{"compound": "rutile SnO2", "space_group": "P42/mnm", "system": "Br substituting for O, 1 in 16", "method": "r²SCAN", "lattice constant a [Å]": 4.898, "lattice constant c [Å]": 3.274, "mean distance from the doped site to its 3 nearest neighbours [Å]": 2.544, "change in volume per atom [%]": 8.147}
{"compound": "Al2YBiO6", "space_group": "Cm", "method": "r²SCAN", "mean electron effective mass [m_e]": 0.55}
{"compound": "Ag5InSn", "space_group": "P4/mmm", "system": "Ga substituting for Sn, 1 in 4", "method": "PBEsol", "remark": "doubtful", "density of states within about 0.4 eV of the Fermi level [states/eV per atom]": 0.369}
{"compound": "ordered Ga0.75Al0.25As0.75Sb0.25", "space_group": "R3m, #160", "method": "PBEsol", "elastic constant C44 [GPa]": 33.16, "Poisson's ratio (Hill average)": 0.260, "Vickers hardness (empirical estimate) [GPa]": 5.547, "longitudinal speed of sound in a polycrystal [km/s]": 4.758, "transverse speed of sound in a polycrystal [km/s]": 2.711, "elastic Debye temperature [K]": 310.2}
{"compound": "W2Mo2S3Te5", "space_group": "P3m1", "system": "Sb substituting for S (site 3 of 3), 1 in 12", "method": "HSE06", "remark": "doubtful", "net spin moment of the cell [μB]": 0.500, "largest spin moment on one atom [μB]": 0.130}
{"compound": "ScNi2Pt2Au", "space_group": "Imm2, #44", "method": "BEEF-vdW", "density of states within about 0.4 eV of the Fermi level [states/eV per atom]": 0.845}
{"compound": "Ta4WMo5", "space_group": "P4/mmm", "method": "PBEsol", "volume [Å³/atom]": 16.2}
{"compound": "CrCo2In Heusler alloy", "method": "r²SCAN", "density of states within about 0.4 eV of the Fermi level [states/eV per atom]": 1.056, "spin polarisation near the Fermi level [%]": 15.42, "largest spin moment on one atom [μB]": 2.208}
{"compound": "Li4IrO4", "space_group": "I4/m, #87", "method": "HSE06", "remark": "not the ground state", "lattice constant a [Å]": 7.296, "lattice constant c [Å]": 3.547, "density [g/cm³]": 4.996, "mean distance to the nearest neighbour [Å]": 1.918, "shortest distance between two atoms [Å]": 1.900}
{"compound": "WPd8 (110)", "space_group": "I4/mmm, #139", "system": "11.6 Å thin film", "method": "PET-OMat-S (machine-learned potential)", "surface energy [J/m2]": 1.42}
{"compound": "TiMoC2", "space_group": "R3m", "system": "Si substituting for C (site 2 of 2), 12.5% Si", "method": "HSE06", "density of states within about 0.4 eV of the Fermi level [states/eV per atom]": 0.089}
{"compound": "In2VO5 (010)", "space_group": "Cmcm, #63", "system": "10.7 Å thin film", "method": "HSE06", "net magnetic moment [μB/atom]": 0.12}